Calculations on Cr2SeCl2 (P-3m1) with HSE06 hybrid DFT yield a calculated VBM–CBM gap of 0.00 eV.
Calculations on cubic sodium magnesium fluoride with r²SCAN+rVV10 yield a calculated VBM–CBM gap of 7.04 eV.
With r²SCAN+rVV10, we obtain for L10 InMg a calculated VBM–CBM gap of 0.00 eV.
With r²SCAN+rVV10, we obtain for cubic HgBa (Pm3̄m) a calculated VBM–CBM gap of 0.00 eV. Experiment gives HgBa (Pm-3m) a band gap of 0 eV (CsCl type, a metal, no gap).
Calculations on ScTcB2 (Pnma) with r2SCAN meta-GGA yield a calculated VBM–CBM gap of 0.00 eV.
With HSE06 hybrid DFT, we obtain for tetragonal BiZnNa (P4/nmm) a calculated VBM–CBM gap of 0.00 eV.
Calculations on YZnGa (P-6m2) with DFT-LDA yield a calculated VBM–CBM gap of 0.00 eV.
Calculations on cubic BiAgRb₂F₆ (Fm3̄m) with r²SCAN+rVV10 yield a calculated VBM–CBM gap of 2.82 eV.
With HSE06 hybrid DFT, we obtain for LaBiO2Cl2 (P4/nmm) a calculated VBM–CBM gap of 3.84 eV.
Calculations on hexagonal Rh₃W (P6₃/mmc) with r2SCAN meta-GGA yield a calculated VBM–CBM gap of 0.00 eV.
With HSE06 hybrid DFT, we obtain for alpha-zirconium diiodide a calculated VBM–CBM gap of 0.65 eV. In the lab, ZrI2 (P21/m) shows a band gap of 0.1 eV (α (β-MoTe2 type), approximate, electrical).
Calculations on Aurivillius-phase SBT (Cmc2₁) with HSE06 hybrid DFT yield a calculated VBM–CBM gap of 3.78 eV. Experimentally, it has a band gap of 3.94 eV (photoconductivity).
Calculations on tetragonal TaLi₂NaS₄ (I4̄2m) with GW (G0W0 from r²SCAN) yield a calculated VBM–CBM gap of 4.46 eV.
Calculations on cubic ScBaKH₆ (F4̄3m) with DD-r²SCANH with spin-orbit coupling yield a calculated VBM–CBM gap of 5.15 eV.
With DD-r²SCANH with spin-orbit coupling, we obtain for orthorhombic tin(II) fluoride (Fdd2) a calculated VBM–CBM gap of 6.10 eV.
Calculations on trigonal Pt₃P₂S₈ (P3̄m1) with GW (G0W0 from r²SCAN) yield a calculated VBM–CBM gap of 3.09 eV.